Computed values

trigonal Pb2SnSSe2(11-20) surface in P-3m1, 8.5 Å thick by DFT (PBEsol) -> computed smallest direct gap 0.906 eV
In2Ga2S5Se in C2, (100) surface, 9.3 Å film by hybrid DFT (HSE06) (remark: doubtful: the cells may differ in a second way, such as a distortion that only some of them made, so their differences needn't come from the stated change) -> surface formation energy -0.05 J/m²
GaAl5P3As3 in Pm by PBEsol0 -> computed max. energy gap near EF 2.661 eV, computed energy separation between the highest filled and lowest empty states 2.661 eV
chalcopyrite AgAlSe2 in I-42d by MACE-MPA-0+D3(BJ) (machine-learned potential) -> formation energy from the elements -0.59 eV/atom